Q: What does rVV10 give for monoclinic C30H18 in C2/c, monoclinic (pressure: 2 GPa)?
A: The computed direct band gap is 0.997 eV.

Task: estimate the PBEsol result for monoclinic SiSe2 in P2_1/c, monoclinic (-3% strain along the [010] axis, no transverse cell relaxation).
Answer: computed direct band gap 1.878 eV

Q: What does HSE06 give for Cs2NiF6 in Fm-3m?
A: The computed direct band gap is 4.211 eV.

Task: estimate the HSE06 result for monoclinic Ca2LaNbO6 in P2_1/c, monoclinic (+1% strain along the [001] axis, no transverse cell relaxation).
Answer: computed direct band gap 5.054 eV

Q: What does GFN1-xTB (tight binding) give for 21R-SiC (uniaxial strain ∥ [1-100]: -1%)?
A: The computed direct band gap is 2.956 eV.
Experimentally, unstrained SiC (3C, F-43m) has a smallest direct gap of 6.0 eV (298 K).

Task: estimate the PBEsol result for hexagonal Al5C3N in P6_3mc, hexagonal.
Answer: computed direct band gap 1.485 eV

Q: What does HSE06 give for orthorhombic Mg2AlSbN4 in Pmn2_1, orthorhombic (uniaxial strain ∥ [001]: +1.5%)?
A: The computed direct band gap is 3.080 eV, the hole effective mass (harmonic mean over directions) is 1.266 m0, the ΔE vs. the undeformed cell is 1.865 meV atom⁻¹ and the uniaxial stress σ (positive in tension) is 3.375 GPa.

Task: estimate the HSE06 result for rhombohedral SrBi2TiO6 in R3, rhombohedral.
Answer: computed direct band gap 4.076 eV